Computed values

When the (11-20) surface of CaHgBr2 in R-3m (4.1 Å film) is calculated with HISS, the electron affinity (EA) is 2.22 eV.